With r2SCAN with HSE06 band edges, we obtain for a missing oxygen atom (Va<sub>O</sub>) in BiMgVO<sub>5</sub> (#14) (at (0.24, 0.03, 0.98), Wyckoff 4e, for the growth condition that minimizes the defect's E<sub>f</sub>) (remark: further charges may be stable) a ΔH<sub>f</sub> (E<sub>F</sub> = E<sub>VBM</sub> + E<sub>g</sub>/2) of 1.01 eV.
Calculations on a nitrogen atom occupying a selenium lattice site (N<sub>Se</sub>) in cubic RuSe<sub>2</sub> with r2SCAN with HSE06 band edges (remark: further charges may be stable) yield a spectral width of the emission at room temperature (h⁺ capture, initial q = -1) of 0.29 eV.
Calculations on the oxide argyrodite Li<sub>6</sub>O(PO<sub>4</sub>)Br (211) surface (outermost layer Li<sub>2</sub>O<sub>2</sub>, subsurface O<sub>2</sub>P (out of O<sub>2</sub>PBr) and Li, from the bulk band edges) with r2SCAN yield a valence band maximum below the vacuum level of 6.5 eV.
With r2SCAN, we obtain for the Ca<sub>3</sub>NiAg (100) surface (#11) (outermost layer Ag, subsurface Ca) a vacuum work function of 3.0 eV.